Q: What does PBEsol give for rhombohedral magnesium monoxide in R$\bar{3}$m, no. 166 ((0001) plane strained biaxially by +1%)?
A: The (0001) out-of-plane strain is -0.268 %.

Q: What does PBE+D3(BJ) give for hexagonal NbWS$_4$ in P$\bar{6}$m2, no. 187 ((0001) plane strained biaxially by -1%)?
A: The (0001) out-of-plane strain is 0.191 %.

Task: estimate the PBE+D3(BJ) result for HfZrSSe3 in P3m1 (-1.5% biaxial strain in the (0001) plane).
Answer: (0001) out-of-plane strain 0.569 %

Q: What does rev-vdW-DF2 give for TiMoTe4 in P-3m1 (-2% biaxial strain in the (0001) plane)?
A: The (0001) out-of-plane strain is 1.917 %.

Task: estimate the PBEsol result for HfZr2S6 in P-3m1 (-4.5% biaxial strain in the (0001) plane).
Answer: (0001) out-of-plane strain 14.58 %

Q: What does PBE give for Cd2SnGeO6 in R3 (+2.4% biaxial strain in the (0001) plane)?
A: The (0001) out-of-plane strain is -2.065 %.

Q: What does PBE give for rhombohedral SiGe in R$\bar{3}$m, no. 166 ((0001) plane strained biaxially by +1%)?
A: The (0001) out-of-plane strain is -0.364 %.

Task: estimate the PBE result for rhombohedral diiron trisulfide in R$\bar{3}$c, no. 167 ((0001) plane strained biaxially by +0.8%).
Answer: (0001) out-of-plane strain -0.689 %

Task: estimate the PBEsol result for Li2ZrF6 in P-31m (-1% biaxial strain in the (0001) plane).
Answer: (0001) out-of-plane strain 0.754 %

Q: What does rev-vdW-DF2 give for trigonal ScGe$_2$SbTe$_5$ in P3m1, no. 156 ((0001) plane strained biaxially by +3%)?
A: The (0001) out-of-plane strain is -2.480 %.

Task: estimate the PBEsol result for trigonal InAl$_3$N$_4$ in P3m1, no. 156 ((0001) plane strained biaxially by -1%).
Answer: (0001) out-of-plane strain 0.576 %

Task: estimate the PBE result for trigonal NbWAl$_{10}$ in P312, no. 149 ((0001) plane strained biaxially by -0.75%).
Answer: (0001) out-of-plane strain 0.362 %

Q: What does PBEsol give for trigonal MgCd$_3$Zn$_4$O$_8$ in P3m1, no. 156 ((0001) plane strained biaxially by +2%)?
A: The (0001) out-of-plane strain is -2.239 %.

Q: What does PBEsol give for EuAgBi in P63/mmc (+2% biaxial strain in the (0001) plane)?
A: The (0001) out-of-plane strain is -2.778 %.

Q: What does rev-vdW-DF2 give for hexagonal TaMoSe$_4$ in P$\bar{6}$m2, no. 187 ((0001) plane strained biaxially by +1.2%)?
A: The (0001) out-of-plane strain is -0.452 %.

Task: estimate the PBEsol result for hexagonal Ni$_2$PAs in P$\bar{6}$m2, no. 187 ((0001) plane strained biaxially by +3%).
Answer: (0001) out-of-plane strain -2.484 %

Task: estimate the PBE result for rhombohedral Al$_2$NP in R3m, no. 160 ((0001) plane strained biaxially by -0.75%).
Answer: (0001) out-of-plane strain 0.325 %

Q: What does r2SCAN give for trigonal Ge$_5$Si$_3$ in P3m1, no. 156 ((0001) plane strained biaxially by +2.4%)?
A: The (0001) out-of-plane strain is -0.652 %.

Task: estimate the r2SCAN result for trigonal TiNb$_3$C$_2$N$_2$ in P3m1, no. 156 ((0001) plane strained biaxially by -0.5%).
Answer: (0001) out-of-plane strain 0.150 %

Task: estimate the PBE+D3(BJ) result for trigonal SnSSe in P$\bar{3}$m1, no. 164 ((0001) plane strained biaxially by +1.5%).
Answer: (0001) out-of-plane strain -1.624 %

Task: estimate the PBE result for trigonal BaCd$_2$P$_2$ in P$\bar{3}$m1, no. 164 ((0001) plane strained biaxially by -2.4%).
Answer: (0001) out-of-plane strain 1.558 %

Task: estimate the LDA result for rhombohedral Li$_2$NbOsO$_6$ in R3, no. 146 ((0001) plane strained biaxially by -1.2%).
Answer: (0001) out-of-plane strain 1.029 %

Task: estimate the r2SCAN result for SnSi2CGe2 in P3m1 (-2% biaxial strain in the (0001) plane).
Answer: (0001) out-of-plane strain 0.693 %

Q: What does rev-vdW-DF2 give for trigonal Sc$_2$Ge$_2$Te$_5$ in P$\bar{3}$m1, no. 164 ((0001) plane strained biaxially by -1.5%)?
A: The (0001) out-of-plane strain is 1.097 %.

Q: What does PBE give for rhombohedral In$_2$Ga$_3$Sb$_5$ in R3m, no. 160 ((0001) plane strained biaxially by +2%)?
A: The (0001) out-of-plane strain is -1.026 %.

Q: What does PBE+D3(BJ) give for W3MoS8 in P-6m2 (+1.2% biaxial strain in the (0001) plane)?
A: The (0001) out-of-plane strain is -0.394 %.

Task: estimate the PBEsol result for trigonal Li$_6$CdIn$_5$ in P3m1, no. 156 ((0001) plane strained biaxially by -0.8%).
Answer: (0001) out-of-plane strain 0.157 %

Task: estimate the PBEsol result for theta-tantalum(III) nitride ((0001) plane strained biaxially by -2.4%).
Answer: (0001) out-of-plane strain 0.963 %

Task: estimate the PBE result for RbCd4As3 in R-3m (+1% biaxial strain in the (0001) plane).
Answer: (0001) out-of-plane strain -0.713 %

Q: What does PBEsol give for trigonal InGaNAs in P3m1, no. 156 ((0001) plane strained biaxially by +1.6%)?
A: The (0001) out-of-plane strain is -1.289 %.

Task: estimate the PBEsol result for hexagonal Ge$_3$Hf$_3$N$_8$ in P$\bar{6}$, no. 174 ((0001) plane strained biaxially by +1%).
Answer: (0001) out-of-plane strain -0.601 %

Q: What does PBE give for SnSiC2 in P3m1 (-1.2% biaxial strain in the (0001) plane)?
A: The (0001) out-of-plane strain is 0.371 %.